formula & system & theory & remark & d$_{min}$(Zn–O) [Å] & longest Zn–O bond length [Å] \\
\hline
bare a-InGaZnO$_4$ surface & surface Zn atom (bonded to 3 O; 1.7 Å below the adsorbate-free surface's top heavy atom) beside intact adsorbed SiMe3(NHSiMe3), adsorbed at a surface density of 0.86 × 10¹⁴ per cm² & r2SCAN+rVV10 & one small patch, and a learned potential made the glass; a bond of the surface opens & 1.83 & 1.98 \\
ZnO(0001) (wurtzite, hydroxylated, 5.6 bridging OH/nm²) & surface Zn atom (bonded to 5 O; 1.1 Å below the surface's top heavy atom; one of 6 alike) & r2SCAN+rVV10 & the slab has an unscreened polarization field & 1.98 & 2.21 \\